Computed values

Crystal  Space group  Case  Functional  Result
Ru$_{2}$NiAl$_{2}$  I4mm, no. 107  -  hybrid DFT (HSE06)  density of states within about 0.4 eV of the Fermi energy 0.633 states/eV per atom
Mo$_{3}$Cr  Immm, no. 71  ε$_{biax}$ = -1% in the (001) plane  rMS-RPBEl  calculated band-gap energy 0.0 eV
Pb$_{5}$HgSe$_{4}$Te$_{2}$  P$\bar{6}$m2, no. 187  -  SevenNet-0 (machine-learned potential)  lowest optical phonon frequency at Γ (imaginary shown as negative) 11.81 cm-1
CaLaGa$_{2}$Si$_{2}$  P$\bar{3}$m1, no. 164  -  DFT (r2SCAN)  volume per atom 22 Å³/atom